Calculated properties

We ran r2SCAN ΔSCF on r2SCAN+rVV10 geometries on a surface Hf atom (bonded to 6 O, and to N of the adsorbate; 1.5 Å below the adsorbate-free surface's top heavy atom) beside intact adsorbed SiMe3(NHSiMe3) on hydroxylated m-HfO2(-111) with terminal and bridging OH coverages of 2.3 and 2.3 nm⁻² (surface coverage 0.76 nm⁻²) (remark: its lab check passed, but had no case like this; its calibration, in a metal, may not carry over; less sure for a transition metal in a compound) and found that its Hf 4f7/2 binding energy (referenced to the vacuum level of the adsorbate-free surface, calibrated to one measured line) is 21.46 eV.